Calculated properties

Crystal  Symmetry  Theory  Result
AlB7N8  Imm2, orthorhombic  r2SCAN+rVV10  theoretical smallest direct gap 3.216 eV
V5Cr4  I4/mmm, tetragonal  SOGGA  density of states within about 0.2 eV of the Fermi level 0.986 states/eV per atom